Computed values

a-InGaZnO (In:Ga:Zn = 1:3:2), O atom (bonded to 1 In, 1 Ga and 1 Zn; 3.61 Å from the defect) at an O vacancy (charge +2; the missing O was bonded to 3 Ga and 1 Zn; nearest metals Ga at 2.1 Å, Ga at 2.3 Å, Ga at 2.3 Å, Zn at 2.4 Å and Ga at 3.0 Å); LAK on r²SCAN geometries (remark: such values missed their lab check; a learned potential made the glass); ¹⁷O quadrupole coupling constant (C_Q): 2.40 MHz
a-InGaZnO (In:Ga:Zn = 1:2:1), O atom (bonded to 2 Ga and 1 Zn; 3.82 Å from the defect) at an O vacancy with two H 2.2 and 4.7 Å away (charge +2; as one H on metal and a hydroxyl; the missing O was bonded to 2 In, 1 Ga and 1 Zn; the metals nearest to the vacant site are Zn at 2.0 Å, Ga at 2.1 Å, In at 2.5 Å, In at 2.9 Å and Ga at 3.2 Å); LAK on r²SCAN geometries (remark: such values missed their lab check; a learned potential made the glass); ¹⁷O quadrupole coupling constant (C_Q): 4.66 MHz